We ran r²SCAN+rVV10 on tetragonal NaCd2GaO4 (I-42m) (remark: doubtful: it relaxed to a cell whose proportions differ from the given one's by over 8%) and found that its ΔEf is -1.63 eV per atom.

We ran RPA@PBEsol on tetragonal Sc2CoPd (P4/mmm) (remark: doubtful: it includes the strain energy of another functional's geometry) and found that its ΔEf is -0.63 eV per atom.

When tetragonal MgPtAl5 (P4/mmm) is calculated with MACE-MPA-0 (machine-learned potential), the ΔEf is -0.36 eV per atom.

When tetragonal BaNiRhP2 (I-4m2) is calculated with MS-B86bl, the ΔEf is -0.82 eV per atom.